Calculated properties

| formula | symmetry | system | theory | result |
|---|---|---|---|---|
| rutile cobalt(II) fluoride | - | (1 0 0) surface, 9.2 Å film | PBEsol | average distance from each atom to its closest neighbor 1.961 angstrom; z_max − z_min of the slab's atomic positions 8.936 angstrom; shortest nearest-neighbor distance 1.939 angstrom |
| Pb3SeTe2 | P-3m1 | (11-20) surface, 4.6 Å film | PBE | average distance from each atom to its closest neighbor 2.953 angstrom; z_max − z_min of the slab's atomic positions 2.492 angstrom; shortest nearest-neighbor distance 2.851 angstrom |
| Al4P2AsSb | Cm | (010) surface, 4.1 Å film | PBE | average distance from each atom to its closest neighbor 2.371 angstrom; z_max − z_min of the slab's atomic positions 3.203 angstrom; shortest nearest-neighbor distance 2.309 angstrom |
| titanium monosilicide | Cmmm, No. 65 | (1 0 0) surface, 5.4 Å film | PBEsol | average distance from each atom to its closest neighbor 2.645 angstrom; z_max − z_min of the slab's atomic positions 3.712 angstrom; shortest nearest-neighbor distance 2.639 angstrom |
| CsTlClBr | P4mm, No. 99 | (1 1 0) surface, 10.3 Å film | PBE | average distance from each atom to its closest neighbor 3.159 angstrom; z_max − z_min of the slab's atomic positions 6.996 angstrom; shortest nearest-neighbor distance 2.883 angstrom |
| EuB6 | Pm-3m | (110) surface, 5.8 Å film | PBEsol | average distance from each atom to its closest neighbor 1.845 angstrom; z_max − z_min of the slab's atomic positions 4.646 angstrom; shortest nearest-neighbor distance 1.633 angstrom |
| WMo2S6 | Cm, No. 8 | two-dimensional structure, 1 layer | PBE+D3(BJ) | average distance from each atom to its closest neighbor 2.404 angstrom; thickness between the outermost atoms 3.139 angstrom; lattice parameter along the a axis 5.466 angstrom |
| HfZrSe4 | P21/m | sheet, 1 layer | PBE+D3(BJ) | average distance from each atom to its closest neighbor 2.677 angstrom; thickness between the outermost atoms 3.189 angstrom; lattice parameter along the a axis 3.756 angstrom; lattice parameter b 12.94 angstrom |
| ZrPtSi | Pnma, No. 62 | (0 0 1) surface, 11.3 Å film | PBEsol | average distance from each atom to its closest neighbor 2.551 angstrom; z_max − z_min of the slab's atomic positions 9.949 angstrom; shortest nearest-neighbor distance 2.409 angstrom |
| HfZrO4 | P21/m | (010) surface, 3.6 Å film | PBEsol | average distance from each atom to its closest neighbor 1.981 angstrom; z_max − z_min of the slab's atomic positions 1.909 angstrom; shortest nearest-neighbor distance 1.979 angstrom |
| ordered Ge0.5Si0.5O2 | C2, No. 5 | (1 0 0) surface, 4.2 Å film | PBE | average distance from each atom to its closest neighbor 1.661 angstrom; z_max − z_min of the slab's atomic positions 2.462 angstrom; shortest nearest-neighbor distance 1.619 angstrom |
| GaScO3 | P3m1, No. 156 | two-dimensional structure, 1 layer | PBE+D3(BJ) | average distance from each atom to its closest neighbor 1.905 angstrom; thickness between the outermost atoms 4.545 angstrom; lattice parameter along the a axis 3.186 angstrom |
| NaZnAs | P4/nmm, No. 129 | (1 0 0) surface, 8.2 Å film | PBEsol | average distance from each atom to its closest neighbor 2.644 angstrom; z_max − z_min of the slab's atomic positions 6.214 angstrom; shortest nearest-neighbor distance 2.405 angstrom |
| aluminum chloride | C2/m, No. 12 | two-dimensional structure, 1 layer | r²SCAN+D3(BJ) | average distance from each atom to its closest neighbor 2.324 angstrom; thickness between the outermost atoms 2.653 angstrom; lattice parameter along the a axis 5.934 angstrom |
| monoclinic aluminum niobate | C2/m, No. 12 | (1 0 0) surface, 5.8 Å film | PBEsol | average distance from each atom to its closest neighbor 1.842 angstrom; z_max − z_min of the slab's atomic positions 4.070 angstrom; shortest nearest-neighbor distance 1.805 angstrom |
| GeSi2C2Sn | I-4m2 | (100) surface, 3.5 Å film | PBE | average distance from each atom to its closest neighbor 1.975 angstrom; z_max − z_min of the slab's atomic positions 5.843 angstrom; shortest nearest-neighbor distance 1.786 angstrom |